Simulation summary

1. Sr₂TeBr₂ [#166], +1.5% uniaxial strain along [0001]: HSE06+D3 lowest zone-centre optic mode frequency (negative when imaginary) 52.19 cm⁻¹